Simulation summary

| Formula | Symmetry | Case | Theory | Remark | Energy measured from that of the R3m ordering with an unlike-pair fraction of 57% [meV per atom] |
|---|---|---|---|---|---|
| Cu3AlTi | R-3m | R-3m atomic arrangement with 57% mixed pairs | BEEF-vdW | doubtful: it includes the strain energy of another functional's geometry | -3.968 |